First-principles data

- Ti₂TaCo₃ (space group P4/mmm): r²SCAN mean density of states in a window of roughly ±0.4 eV centred on EF 0.937 states/eV per atom
- 1T-palladium ditelluride, Te-site Se, sublattice concentration 1/36: HSE mean density of states in a window of roughly ±0.4 eV centred on EF 0.391 states/eV per atom
- NiAs-type titanium monoselenide, Ti-site Ag, sublattice concentration 1/18: GGA-PBEsol mean density of states in a window of roughly ±0.4 eV centred on EF 0.671 states/eV per atom
- Sr₃MgN (space group R3̄m), N-site P, sublattice concentration 1/7: r²SCAN-L mean density of states in a window of roughly ±0.4 eV centred on EF 0.800 states/eV per atom
- BaAuZn₂Ga (space group I4mm), Ba-site Eu, sublattice concentration 1/5: GGA-PBEsol mean density of states in a window of roughly ±0.4 eV centred on EF 0.727 states/eV per atom, spin polarization near EF 32.88 %, net μ_spin per cell 7.207 μ_B, maximum site-projected spin moment 6.811 μ_B
- La5InAl4 (space group P4/mmm), Pb substituting for Al (site 2 of 2), 1 in 16: r²SCAN mean density of states in a window of roughly ±0.4 eV centred on EF 0.493 states/eV per atom
- U3Ru2NiAl3 (space group P31m): GGA-PBEsol mean density of states in a window of roughly ±0.4 eV centred on EF 1.779 states/eV per atom, spin polarization near EF 47.65 %, maximum site-projected spin moment 1.309 μ_B
- CaY₂Cu (space group P4/mmm), Cu-site Zn, sublattice concentration 1/8: GGA-PBEsol mean density of states in a window of roughly ±0.4 eV centred on EF 1.248 states/eV per atom
- Ti5Si3 (space group P63/mcm), Cu substituting for Si, 16.7% Cu: r²SCAN mean density of states in a window of roughly ±0.4 eV centred on EF 0.750 states/eV per atom
- Rh₃Zn₂Al (space group Cmmm), neutral Zn vacancy (site 3 of 3), supercell of 36 atoms: r²SCAN+SOC mean density of states in a window of roughly ±0.4 eV centred on EF 0.505 states/eV per atom
- Ti5Ta3C4 (space group R3m), Sc substituting for Ti (site 1 of 3), 1 in 20: GGA-PBEsol mean density of states in a window of roughly ±0.4 eV centred on EF 0.615 states/eV per atom
- La5Zn2Sn (space group I4/mcm), In substituting for Zn, 1 in 8: GGA-PBEsol mean density of states in a window of roughly ±0.4 eV centred on EF 1.236 states/eV per atom
- Cd₃SnSe₄ (space group P4/mmm), neutral Se vacancy (next to 2 Cd and 4 Sn), supercell of 32 atoms: GGA-PBEsol mean density of states in a window of roughly ±0.4 eV centred on EF 0.163 states/eV per atom
- rock-salt ScP (space group Fm-3m): r²SCAN mean density of states in a window of roughly ±0.4 eV centred on EF 0.104 states/eV per atom
- Hf₂ZrIr₉ (space group P4/mmm): r²SCAN mean density of states in a window of roughly ±0.4 eV centred on EF 0.708 states/eV per atom
- γ′-trinickel aluminide, Ni-site Ge, sublattice concentration 1/24: MS-PBEl mean density of states in a window of roughly ±0.4 eV centred on EF 0.573 states/eV per atom, spin polarization near EF -31.81 %, net μ_spin per cell 4.146 μ_B, maximum site-projected spin moment 0.363 μ_B